a-GeS2, one CO2 molecule, bottleneck of one cell, d(center–nearest atom) = 2.67 Å in the unperturbed host, guest–host d_min = 2.88 Å for C···S by transition-state theory on r2SCAN+rVV10 (remark: not checked against measurements; a learned potential made the glass; uncertain by an order of magnitude or more; a real film may be far more permeable) => log₁₀ gas permeability in mol·m/(m²·s·Pa), that cell, dilute limit, 200 °C -18.9, log₁₀ gas permeability in mol·m/(m²·s·Pa), that cell, dilute limit, 400 °C -17.8
a-Sc2O3, one N2 molecule by transition-state theory on r2SCAN+rVV10 (remark: not checked against measurements; a learned potential made the glass; for the intact gas, which may also react with the glass; uncertain by an order of magnitude or more; a real film may be far more permeable; in some cells a lower path may be missing, or the gas is partly an ion, which semilocal DFT favours, or one of the path's saddles is unconfirmed, so the barrier may be too low) => log10 of the permeability coefficient in mol/(m·s·Pa) at infinite dilution and 25 °C, median over 5 simulation cells -86.5, log10 of the permeability coefficient in mol/(m·s·Pa) at infinite dilution and 200 °C, median over 5 simulation cells -60.4, log10 of the permeability coefficient in mol/(m·s·Pa) at infinite dilution and 400 °C, median over 5 simulation cells -47.1